| Compound | Space group | Theory | Result |
|---|---|---|---|
| Sc$_{5}$Se$_{4}$Te | Immm | r2SCAN meta-GGA | ε″ (interband, 0.5 eV) 29; ε″ (interband, 0.75 eV) 9.6; ε″ (interband, 1 eV) 5.7; ε″ (interband, 1.25 eV) 4.4; ε″ (interband, 1.5 eV) 3.7; ε″ (interband, 2 eV) 2.4 |
| Rb2NbO2F3 | Pnma | r2SCAN meta-GGA | enthalpy of formation -3.10 eV atom⁻¹ |